Simulation summary

compound  symmetry  system  functional  remark  result
CaZrNb2O8  I-4m2  -  SevenNet-l3i5 (machine-learned potential)  -  volume 14.4 Å³ per atom
gallium telluride Ga$_{7}$Te$_{10}$  R32  manganese-for-gallium substitution (Mn$_{\mathrm{Ga}}$) (site 1 of 3), 1 out of 14  r2SCAN+rVV10  doubtful: the moment doesn't fit the electron count, so bands are partly filled on this k-mesh  net spin moment of the cell 4.25 μB; largest spin moment on one atom 4.296 μB